Crystal & Symmetry & Method & Result \\
\hline
YNi2F7 & P212121 & r2SCAN+U & maximum local moment m_max 1.75 Bohr magnetons; magnetic polarization J 0.00 T; energy advantage of parallel spin alignment over the best alternative arrangement -3 meV per magnetic atom \\
Mg2CdFeSb8O24 & Pmmm & r2SCAN+U & density 6.29 g cm⁻³; energy above the convex hull of competing phases 20 meV atom⁻¹ \\
VFe & I4/mcm & DFT (PBEsol) & density 7.51 g cm⁻³; energy above the convex hull of competing phases 226 meV atom⁻¹; N(E_F) 1.14 per eV per atom \\
ZnFeVO4 & Imma & r2SCAN+U & V/N 10.7 A^3/atom \\